When Ru-doped Σ5 (001) twist grain boundary in bcc Mo (1 solute atom per 0.99 nm²) is calculated with r2SCAN (remark: this method missed its lab check), the segregation energy from a substitutional site in bulk Mo (negative if bound) (most stable site) is -1.13 eV.